- AlCsFeH$_{6}$ in No. 149: DFT-r2SCAN ab-plane hole mass 8.4 m0, effective mass of holes in the c direction 16 m0
- F$_{6}$KNaNb in No. 15: DFT-r2SCAN hole effective mass at 4° from the normal to the bc plane 25 m0